Formula & Case & Functional & Remark & Core-level Ti 2p3/2 binding energy (from the Fermi level, calibrated to one measured line) [eV] \\
\hline
TiN(111) with a mixed O/OH termination (O:OH = 2:1) filling all sites of the next N layer & surface Ti atom (bonded to 3 O, and to 2 F of the adsorbate; 1.0 Å above the adsorbate-free surface's top heavy atom) beside reacted XeF2 (split into Xe (with no bond to the surface) and 2 × F (on Ti)), coverage 1.08 per nm² & PBEsol ΔSCF on r2SCAN+rVV10 geometries & its lab check passed, but had no case like this; an idealized termination; its calibration, in a metal, may not carry over; other products may be lower & 456.32 \\
bare C54-TiSi2(001) & surface Ti atom (bonded to H and 8 Si, and to Si of the adsorbate; 0.1 Å above the adsorbate-free surface's top heavy atom; one of 3 alike) beside intact adsorbed Si2H6, coverage 0.64 per nm² & PBEsol ΔSCF on r2SCAN+rVV10 geometries & its lab check passed, but had no case like this; the thin slab distorts; the surface is metastable, as it has a lower form; partly dissociated, with a bond stretched by over 18%; its calibration, in a metal, may not carry over; at best metastable, as a reacted form is lower & 453.84 \\